amorphous HfO2 with 6.7 OH per nm², reaction O-H* + Hf(NMe2)4 → O-Hf(NMe2)3* + HNMe2 (Hf(NMe2)4 = tetrakis(dimethylamido)hafnium) at a full inhibitor layer of trimethoxy(propyl)silane (bound by Si(nPr)(OMe)3 + H* → SiC5H13O2* + CH4O; 2.5 per nm²), less one molecule per cell,, 1.19 nm² cell, gas at 10 Pa by transition-state theory on rev-vdW-DF2//r2SCAN+rVV10 (remark: not checked against measurements; from a constrained structure, not a true saddle; one patch of a glass that a learned potential made; the top may be a constrained point on the way into the layer; with estimated vibrations) → log10 of the net rate per site in s⁻¹ at 150 °C, ignoring competing reactions -9.9, log10 of the net rate per site in s⁻¹ at 250 °C, ignoring competing reactions -9.5, log10 of the net rate per site in s⁻¹ at 350 °C, ignoring competing reactions -9.2
an isolated pair of neutral Sc and La atoms, lowest electronic state found, spin-unrestricted by scalar-relativistic Hartree-Fock (remark: unlike r2SCAN's) → net number of unpaired electrons at 0.45 Å 2, net number of unpaired electrons at 1.2 Å 6, net number of unpaired electrons at 1.3 Å 6, net number of unpaired electrons at 2.2 Å 6
Cl-covered W(110) at a coverage of 10.6 Cl atoms/nm², starting from the clean surface, removal of one surface atom as WCl5(g), cell area 0.85 nm² by rev-vdW-DF2//r2SCAN+rVV10 (remark: not checked against measurements; an upper bound) → ΔE<sub>rem</sub> (minimum over sites found, any ligands supplied by the surface) 7.57 eV
dissociative electron capture by gaseous Sn(OH)<sub>2</sub> to form the Sn(OH)⁻ anion and neutral OH by PBE0-D3(BJ)//ωB97X-D3(BJ) (remark: not checked against measurements) → thermochemical threshold at 0 K 3.08 eV
Hf<sub>0.5</sub>Zr<sub>0.5</sub>O<sub>2</sub> in the polar orthorhombic Pca2_1 structure doped with Ge at 3.12% of cation sites and containing uncompensated O vacancies at 1.56% of O sites, σ = 0, single SQS configuration, Zr<sub>16</sub>Hf<sub>15</sub>GeO<sub>63</sub> by r2SCAN+rVV10 (remark: not checked against measurements) → mean static k value at fixed strain 23.9, tr(ε<sub>∞</sub>)/3 4.94, static dielectric constant along the long a axis at fixed strain 22.4, clamped static relative permittivity along b 24.5, static dielectric constant parallel to the polarization axis c at constant strain 24.7
bare NiO(100), etch step *OH + *OH → *O + H2O(g) (H2O forming from OH and a neighbouring OH; once the site has reacted with 2 HCl), 1.38 nm² cell by ωB97M-V//r2SCAN+rVV10 (remark: not checked against measurements; no Hubbard U; the initial surface may have a lower form) → ΔE<sub>rxn</sub> including desorption of the products 1.32 eV, ΔE<sub>rxn</sub> (to adsorbed products) 1.44 eV
3-hexyne adsorbed on Ru(0001), with a full layer of H in fcc hollows, coverage 0.99 per nm², intact by vdW-DF2 (remark: not checked against measurements; at best metastable, as a reacted form is lower in r2SCAN+rVV10; a bond of the surface opens) → adsorption energy, negative when adsorption is favourable -0.61 eV
MnP-type RhSi(010) with one adsorbed O atom per cell, 142 Å² surface cell by LAK + Boltzmann transport (remark: the same calculation in r2SCAN missed its lab check on pure metals) → complement of the specularity parameter, 1 - p (0 for specular scattering) 0.828, direction-averaged (ρ − ρ<sub>bulk</sub>)·d per surface of a thick film 167.84 μΩ cm nm, thickness-normalized surface resistivity contribution, Δρ·t per surface, thick film, [100] current direction 289.25 μΩ cm nm, thickness-normalized surface resistivity contribution, Δρ·t per surface, thick film, [001] current direction 46.77 μΩ cm nm, diffuse electron scattering cross section per defect 18.3 Å², increase in ρt over the clean surface, normalized to 1 defect per nm² 37.17 μΩ cm nm
NbSi2 (P6222), free-standing 0.45 nm diameter [10-10] nanowire, 9 atoms per repeat, as Nb3Si6 by RPBE on rescaled r2SCAN geometries (remark: partly reconstructed from the ideal cut) → N(E<sub>F</sub>) 0.482 states/(eV atom)
an O vacancy in amorphous InGaZnO4 (cooled at 270 K/ps), 168-atom sample no. 7, Fermi level at the conduction band minimum, against ½O2 by HSE06 (remark: a learned potential made the glass; not checked against measurements) → defect formation energy at the lowest-energy site, q = 0 2.52 eV
zinc-blende InP (F-43m), Au<sub>In</sub>, total magnetization (μB): 3 for q = +1, 2 for q = 0 by r2SCAN (remark: the spin is unsure; a lower electronic state was found; one charge would lose its carrier to a band; from an extrapolated curve; such barriers missed their lab check, and real ones can be far lower) → classical barrier for electron capture at charge state +1 (configuration-coordinate diagram) 1.71 eV
amorphous Ga2O3, Ga atom (neighbours O at 1.84, 1.85 and 1.87 Å; nearest metal Ga at 2.73 Å; 1.8 Å from the defect) with the most spin in its sphere at an O vacancy holding one H (charge 0; as H on metal; the missing O was bonded to 3 Ga; nearest metals Ga at 1.7 Å, Ga at 1.8 Å, Ga at 1.9 Å, Ga at 3.3 Å and Ga at 3.3 Å) by HSE06 on r2SCAN geometries (remark: not checked against measurements; a learned potential made the glass; this method's Ga and In couplings were 30 to 70% too small in two measured radicals; the isotropic part lacks core polarization; this form is never the stable one in HSE06) → Fermi contact term of the ⁶⁹Ga nucleus 2867 MHz, ⁶⁹Ga principal hyperfine coupling (smallest in magnitude) 2787 MHz, ⁶⁹Ga hyperfine principal value (intermediate in magnitude) 2790 MHz, principal value of A(⁶⁹Ga) with the largest magnitude 3025 MHz
CHCHCHC(a) → CCHCHC(a) + H(a) step on the C49-TiSi<sub>2</sub>(021) slab terminated by Si (bulk cell with a < c < b) by r2SCAN+rVV10//rev-vdW-DF2 (remark: the same calculation in rev-vdW-DF2 missed its lab check) → intrinsic activation energy of the surface step, from the adsorbed reactant 0.75 eV
zinc blende GaN with Mg on 4.17% of the cation sites and Nb on 2.08% of the cation sites, stress-free, one quasi-random Ga45Mg2NbN48 cell by r2SCAN+rVV10 → cell volume per cation 22.87 Å3
gas-phase dissociation InCl3(thf) → InCl2(thf) + Cl, thf: tetrahydrofuran by PBE0-D3(BJ)//ωB97X-D3(BJ) (remark: not checked against measurements) → bond dissociation energy at 0 K 3.91 eV
gaseous GaC12H25N2, the monomer of Ga2(C8H15N2)2(Et)4 (C8H15N2 has SMILES CCC(C)N=C1CCC[N-]1), from the crystal with space group P21/c, 2 formula units per primitive cell, hypothetical packing copied from the Al analogue by rev-vdW-DF2 → net dipole moment 2.23 D, lowest harmonic frequency ω<sub>min</sub> 38 cm^-1